Calculations on TaFe4Co (F-43m) with DFT-r2SCAN yield a theoretical band gap with spin-orbit coupling of 0.00 eV.
Calculations on HfTi2Ni3PdAs4 (Pm) with DFT-HSE06 yield a theoretical band gap with spin-orbit coupling of 0.00 eV.